DFT results

| formula | symmetry | experiment | functional | result |
|---|---|---|---|---|
| orthorhombic HgAu2(CN)4 | C222 | - | r2SCAN+rVV10 | magnetic moment per atom 0.0 μB/atom |
| rhombohedral KMgI3 | R-3 | - | r2SCAN+rVV10 | calculated band-gap energy 4.2 eV |
| IrCuB | Fddd | - | DFT (PBE) | E_form -0.1 eV per atom |
| tetragonal Ni6IrCu | I41/amd | - | r2SCAN meta-GGA | largest site-resolved magnetic moment 0.75 Bohr magnetons; volume magnetization μ0M 0.60 T; Fermi-level spin polarization magnitude 62 %; energetic preference for ferromagnetism over the lowest-lying alternative ordering 31 meV per magnetic atom |
| tetragonal NiMnF4 | I41md | - | r2SCAN meta-GGA | magnetic moment per atom 0.0 μB/atom |
| rhombohedral LiMnFeF6 | R3 | - | r2SCAN+U | largest site-resolved magnetic moment 4.17 Bohr magnetons; volume magnetization μ0M 0.00 T; energetic preference for ferromagnetism over the lowest-lying alternative ordering -98 meV per magnetic atom |
| trigonal LiCoGe | P-3m1 | - | r2SCAN meta-GGA | mass density 6.40 g/cc; formation energy with respect to competing phases 100 meV/atom; cohesive energy 3.52 eV per atom; DOS at EF 0.52 per eV per atom |
| Ti2Te3I | P-3m1 | - | r2SCAN+rVV10 | mass density 5.88 g/cc; formation energy with respect to competing phases 44 meV/atom; cohesive energy 3.96 eV per atom; DOS at EF 0.49 per eV per atom |
| LiSO3F | P63 | - | r2SCAN meta-GGA | optical dielectric constant calculated with r2SCAN 1.73 |
| RaSr2Bi2 | P-3m1 | - | HSE06 hybrid DFT | calculated band-gap energy 1.3 eV |
| orthorhombic SrCaLu2O5 | Cmcm | - | r2SCAN meta-GGA | calculated band-gap energy 3.9 eV |
| K2NiF4-type dicalcium germanate | I4/mmm | - | HSE06 hybrid DFT | calculated band-gap energy 5.1 eV |
| tetragonal Na2LiSb | P4/nmm | - | r2SCAN+rVV10 | B0 27 GPa |
| TlI | I4/m | TlI (Cmcm): band gap 2.8 eV | HSE06 hybrid DFT | calculated band-gap energy 2.8 eV |
| hexagonal Nb2NH | P63/mmc | - | r2SCAN meta-GGA | shear modulus G 107 GPa; Young modulus 283 GPa |
| L21 CuAuZn2 | - | - | DFT (PBE) | magnetic moment per atom 0.0 μB/atom |